At the LAK on r²SCAN geometries level, a Zn atom (bonded to 4 O; to 5 O without the defect; 2.45 Å from the defect) at interstitial H (charge -1; as H on metal; nearest metals In at 1.7 Å, Zn at 2.5 Å, Ga at 2.7 Å, Ga at 2.7 Å and Ga at 3.6 Å) in amorphous InGaZnO₄ quenched at 3 K/ps (remark: such values missed their lab check; a learned potential made the glass; usually not the lowest form at this charge; includes a lasting rearrangement of the glass) shows a ⁶⁷Zn quadrupolar coupling constant C_Q of 30.4 MHz.